Computed values

With BLYP, we obtain for orthorhombic CoIn2 (Fddd) (at 7.5 GPa) an electronic density of states near the Fermi level (within about 0.4 eV) of 0.864 states/eV per atom.